First-principles data

When Ni3CoFe4 (P4mm, #99) is calculated with MACE-MPA-0 (machine-learned potential), the V/N is 12 Å³ per atom.